Cu₄Ag₃ (#139), (001) surface plane; the study of adsorption in HSE06 (starting from r2SCAN's structures) (remark: on one of two sides that nearly tie); HSE06-calculated ΔΔE_ads(COOH − HCOO) 0.905 eV; HSE06 adsorption energy of HCOO -0.66 eV